First-principles data

With r²SCAN, we obtain for an As dangling bond (backed by two Ga and one Al) with added OH near the interface of Al2O3 on As-terminated GaAs(001) (1.0 Å into the GaAs from interface 2, the lower As-terminated (001) face of GaAs against Al2O3) (remark: one site in one model; the site was built around H, so may be tight; a lower structure may be missing; the passivant also bonds to other atoms; not checked against measurements) a ΔE_pass vs. O2 and H2 molecules, Fermi level at the GaAs midgap (exothermic < 0) of -2.83 eV and a ΔE_pass for H2O → 1/2 H2 passivation (exothermic < 0), EF at midgap of GaAs of -0.34 eV.